First-principles data

When Ti_{Al} in AlN (each chemical potential set to the energy per atom of the pure element) is calculated with rev-vdW-DF2 with HSE06 band edges (remark: not checked against measurements), the formation energy with the Fermi level at midgap is 0.57 eV and the equilibrium charge state for a mid-gap Fermi level is 1 e.
When B on O's site in HfO2 (Pca21) (on the 4a site with 3 Hf + 1 O neighbours at a mean 2.21 Å, with the pure elements as reservoirs) is calculated with HSE06 hybrid DFT (remark: an unsure finite-size correction; not checked against measurements), the formation energy with the Fermi level at midgap is 5.64 eV, the equilibrium charge state for a mid-gap Fermi level is 5 e and the formation energy at the VBM for charge state +5 is -9.54 eV.